Simulation summary

compound; symmetry; system; method; remark; result
In₂Rb₂SSe₃; Pm; -; vdW-DF-cx; -; calculated VBM–CBM gap 1.22 eV
RbS₂Sc; -; thin (11-20)-oriented layer, ≈10 Å thick, Rb → Na substitution at the outermost Rb sites; HISS; -; calculated direct band gap 3.022 eV
Bi₃Zr₄; I-43d; -; PBEsol; -; density of states within about 0.4 eV of the Fermi energy 0.779 states/eV per atom
Au₆MgZr; C2/m; Zr-site Ti, 1 in every 4 substituted; r²SCAN+SOC; doubtful: it includes the strain energy of another functional's geometry; substitution energy E_sub 0.73 eV